{"compound": "Nb3MoC2N2", "space_group": "P4/mmm, tetragonal", "method": "DFT (PBEsol)", "remark": "without LO-TO splitting", "ω_max(Γ) [1/cm]": 604}
{"compound": "anti-Ruddlesden–Popper Bi2Ca4O", "system": "+4.5% shear strain between [100] and [001]", "method": "r2SCAN meta-GGA", "wavenumber of the lowest-lying optical phonon at the Brillouin zone centre (negative if imaginary) [1/cm]": 53.86}
{"compound": "Ga2InSc6S3", "space_group": "C2/m, monoclinic", "method": "r2SCAN meta-GGA", "unit cell dimension a [Å]": 6.187, "unit cell dimension b [Å]": 10.72, "lattice parameter c [Å]": 7.438, "density [g/cm3]": 4.345, "average distance from each atom to its closest neighbor [Å]": 2.634, "lattice parameter β (conventional cell) [°]": 106.2}
{"compound": "Al2In6O", "space_group": "Fm-3m, cubic", "system": "on the lattice of Sc6Al2O", "method": "HSE06 hybrid DFT", "remark": "without LO-TO splitting", "ω_max(Γ) [1/cm]": 280}